DFT results

DFT-r2SCAN gives a Ga atom (bonded to 4 O; 3.71 Å from the defect) at an O vacancy holding one H (charge +1; as H on metal; the missing O was bonded to 2 Ga and 2 Zn; nearest metals Ga at 1.8 Å, Ga at 1.9 Å, Zn at 2.6 Å, Zn at 3.3 Å and Zn at 3.6 Å) in amorphous InGaZnO4 of low density (5.24 g/cm³) (remark: not checked against measurements; a learned potential made the glass; without the cell's charged background, about 0.2 eV higher per unit of positive charge; with the core hole its sign may differ) an initial-state gallium 1s core-electron binding energy minus its mean value in the film without defects of -0.47 eV and a ΔE<sub>B</sub>(Ga 1s, initial state) with respect to the same site in the defect-free cell of -0.14 eV.